Task: estimate the r2SCAN + spin-orbit coupling result for Sr4Bi2O (I4/mmm) (remark: The undoped crystal's own electrons and holes change the coefficient by 10 μV/K or more up to 10¹⁸ per cm³ at 900 K, and the second set's often at heavier doping and lower temperature too. Those values hang on the gap, and on giving electrons and holes the same relaxation time. r2SCAN usually makes a gap too narrow. HSE06 gives these bands a gap of 0.86 eV).
Answer: undoped thermopower S at 600 K with relaxation time inversely proportional to the DOS -318 μV K⁻¹ and undoped thermopower S at 900 K with relaxation time inversely proportional to the DOS -226 μV K⁻¹

Q: What does HSE06 + spin-orbit coupling give for trigonal Mo2WTe4Se2 (P3m1)?
A: The undoped thermopower S at 600 K with relaxation time inversely proportional to the DOS is -568 μV K⁻¹ and the undoped thermopower S at 900 K with relaxation time inversely proportional to the DOS is -418 μV K⁻¹.

Task: estimate the HSE06 + spin-orbit coupling result for monoclinic In5Bi3S12 (C2/m).
Answer: undoped thermopower S at 900 K with relaxation time inversely proportional to the DOS -912 μV K⁻¹

Task: estimate the r2SCAN + spin-orbit coupling result for tetragonal GaRh5Sc2B2 (P4/mbm) (remark: The undoped crystal's own electrons and holes change the coefficient by 10 μV/K or more up to 10²¹ per cm³ at 300 K, up to 10²¹ at 600 K and up to 10²¹ at 900 K, and the second set's often at heavier doping and lower temperature too. Those values hang on the overlap, and on giving electrons and holes the same relaxation time. r2SCAN can close a real gap. HSE06 gives these bands no gap).
Answer: undoped thermopower S at 300 K with relaxation time inversely proportional to the DOS -6 μV K⁻¹, undoped thermopower S at 600 K with relaxation time inversely proportional to the DOS -9 μV K⁻¹ and undoped thermopower S at 900 K with relaxation time inversely proportional to the DOS -9 μV K⁻¹